Calculated properties

LaRh3Ga2 [P6/mmm], crystal structure from r2SCAN by DFT (PBEsol) -> ballistic conductance per area (across the (0001) plane) 0.952 ×10¹⁵ S/m², ballistic conductance per area (across the (10-10) plane) 0.387 ×10¹⁵ S/m², ballistic conductance per area (across the (11-20) plane) 0.383 ×10¹⁵ S/m², ballistic conductance per area (across the (10-11) plane) 0.846 ×10¹⁵ S/m²